Calculated properties

Zn impurity at the Σ9 (221)[1-10] symmetric tilt grain boundary in face-centered cubic Rh, solute on the Rh site 2.4 Å away from the interface plane, boundary area of 0.87 nm² per solute atom
functional: r2SCAN
remark: this method missed its lab check
segregation energy from a substitutional site in bulk Rh (negative if bound): -0.04 eV

germanium at the coincidence-lattice interface of rhodium (111) with the titanium-terminated (111) face of TiN, substitutional at the Rh site under greatest compression, 1.00 nm² per solute, 16:13 supercell matching, rotation 13.9°, in-plane strain in TiN of -0.4% and -0.4%
functional: r2SCAN
remark: not checked against measurements; an idealized interface, with no sites tried inside the TiN
segregation energy from a substitutional site in bulk Rh (negative if bound): 0.03 eV

Co at the coincidence interface of Rh(111) with Ti(0001), substituting on the most compressed Rh site, one solute atom per 1.00 nm², matched at 16:13 surface cells, rotated by 13.9°, Ti strained by 1.6% and 1.6%
functional: r2SCAN
remark: not checked against measurements; an idealized interface, with no sites tried inside the Ti; a lower structure may exist
segregation energy from a substitutional site in bulk Rh (negative if bound): -0.03 eV

Sn at the Rh/TaN coincidence phase boundary, (111) plane of Rh against the Ta-terminated (0001) plane of WC-type TaN, substitution at the most open Rh site, coverage one solute per 1.00 nm², 16 and 13 surface cells matched, relative rotation 13.9°, TaN strained 1.5% and 1.5%
functional: r2SCAN
remark: not checked against measurements; an idealized interface, with no sites tried inside the TaN
segregation energy from a substitutional site in bulk Rh (negative if bound): 0.81 eV

Cr at the Rh/α-Al2O3 coincidence phase boundary, (111) plane of Rh against the Al-terminated (0001) plane of α-Al2O3, A = 0.75 nm² per solute, coincidence lattice of 3:1 surface meshes, azimuthal rotation 30°, Al2O3 strained by -2.2% and -2.2%
functional: PBEsol
remark: not checked against measurements; an idealized interface, with no sites tried inside the Al2O3; the cell's two interfaces act on each other across the thin layer
segregation energy from a substitutional site in bulk Rh (negative if bound) (most stable site): -0.31 eV